Computed values

When MgHg2S3 (Cm) (Cm order) is calculated with DD-PBE0, the median of the optical transition energies is 5.364 eV.
When tetragonal Br4 Ge1 Li2 (I4/mmm, tetragonal) is calculated with HSE06, the calculated band gap is 1.6 eV.
We ran EAM (force field) on trigonal Au3 Cu2 (P-3m1, trigonal) (+1.2% uniaxial strain along [11-20]) and found that its strain energy is 0.015 meV per atom and its uniaxial stress (tension positive) is 0.108 GPa.
We ran r²SCAN on orthorhombic Cu2 Se4 Si1 Zn1 (Pmn21, orthorhombic) (at 0.5 GPa) and found that its d_max from Zn to its first coordination shell is 2.490 Å and its volume strain εV is -0.713 %.
We ran MS2 on AlB2-type TaB2 (P6/mmm, hexagonal) (+1.2% uniaxial strain along [11-20]) and found that its calculated band gap is 0.0 eV. Experiment gives unstrained TaB2 (P6/mmm) a band gap of 0 eV (metallic, no gap).
When hexagonal Co3 Ni1 (P-6m2, hexagonal) (at 4 GPa) is calculated with WC, the magnetic moment per atom is 1.3 μB per atom.
When hexagonal Co1 Cu2 Ni1 (P-6m2, hexagonal) is calculated with SOGGA, the DOS near EF (about ±0.2 eV) is 0.950 states/eV per atom, the spin polarization around the Fermi energy is -49.50 % and the largest local spin magnetic moment μ_spin is 1.593 Bohr magnetons.
When Ti2SiBiTe2 (P-4m2) is calculated with rVV10, the enthalpy of formation is -0.2 eV per atom.
We ran r²SCAN on monoclinic C2 Hf1 N2 Ta1 Zr2 (C2/m, monoclinic) and found that its calculated band gap is 0.0 eV.
We ran PBEsol on BeIn5O8 (F-43m) and found that its cell volume per atom is 13 Å3/atom.
When orthorhombic Mo1 Si1 Zr1 (Pnma, orthorhombic) (+2% biaxial strain in the (100) plane, other dimensions held) is calculated with GAM, the DOS near EF (about ±0.4 eV) is 0.497 states/eV per atom, the strain energy is 17.45 meV per atom and the direction-averaged in-plane stress σip (positive for tension) is 9.072 GPa.
When monoclinic Cu4 Ge2 S1 Se4 Te1 (Cm, monoclinic) is calculated with HSE06, the calculated direct band gap is 0.941 eV.
We ran r²SCAN on ScPt6Ag (P4/mmm) (+0.8% biaxial strain in the (001) plane) and found that its DOS near EF (about ±0.2 eV) is 0.922 states/eV per atom, its strain energy is 1.652 meV per atom and its direction-averaged in-plane stress σip (positive for tension) is 2.055 GPa.
We ran r2SCAN+D4 on orthorhombic Ag1 Cs1 Se2 Zn1 (Cmme, orthorhombic) (remark: doubtful) and found that its directionally averaged hole effective mass (harmonic mean) is 0.919 m₀.
When hexagonal Fe1 Mn1 (P6mm, hexagonal) is calculated with EV93, the magnetic moment per atom is 3.0 μB per atom.
We ran evGW@r2SCAN on orthorhombic Hf1 O8 Ti1 Zr2 (C222, orthorhombic) (-1.5% biaxial strain in the (010) plane) and found that its calculated direct band gap is 6.139 eV.